C6Si5Sn (R3), -3% uniaxial strain parallel to [0001] by HSE06@PBE -> calculated VBM–CBM gap 3.29 eV
NbO10Ta3 (P1), +3% uniaxial strain parallel to [100] by GW (G0W0 from PBEsol) -> calculated VBM–CBM gap 4.42 eV
Ga3As2Sb (Immm) by r²SCAN -> electronic density of states near the Fermi level (within about 0.2 eV) 0.466 states/eV per atom
Ga5AsSb4 (I-4), -0.75% biaxial strain in the (110) plane by HSE06 -> volume 27.3 Å³ per atom
NiPdSiSr (P63mc) by r²SCAN -> volume 19.8 Å³ per atom
SrRu2GeAs (Fmm2), I4mm order by r²SCAN -> volume 19.3 Å³ per atom
C4H3Cl2NS (P21/c), under an applied pressure of 6 GPa by rVV10 (remark: without LO-TO splitting) -> top zone-centre optical mode 3219 cm^-1
Al4In2PSb5 (Cm), -3.6% biaxial strain parallel to (001), zero out-of-plane strain by r²SCAN -> mean in-plane stress σ_∥ (positive = tensile) -5.714 GPa
Pb2Cd2SnSe5 (P-1), at 4 GPa by r²SCAN -> first-shell Sn bond distance (max.) 3.008 angstrom, volume strain ε_V -5.959 %
AgNiPd4Sn2 (Pmmm) by r²SCAN -> volume 15.8 Å³ per atom
Br4I2Sn3 (P-3m1), +2% biaxial strain parallel to (0001), zero out-of-plane strain by r²SCAN -> hole effective mass (harmonic mean over directions) 1.206 m0
Al4AsIn2PSb4 (Cm), [001], [010] shear strain component = +2.25% by HSE06 -> calculated minimum direct energy gap 0.257 eV